DFT results

Compound	Case	Theory	Remark	Principal ¹⁷⁷Hf hyperfine value (smallest in size) [MHz]	Principal ¹⁷⁷Hf hyperfine value (middle in size) [MHz]	Principal ¹⁷⁷Hf hyperfine value (largest in size) [MHz]
ferroelectric orthorhombic HfO₂	nearest-neighbor F_O–Al_Hf pair, charge +1, spin 1/2, on the O site with 3 Hf at a mean 2.10 Å, about C1 symmetry, nucleus: Hf with 7 O at 2.08 to 2.24 Å, 3.6 Å from the atom with the most spin	HSE	a lower, rearranged state exists; the electron may be partly the host's own; the isotropic part lacks core polarization	-8.66	-9.30	-9.72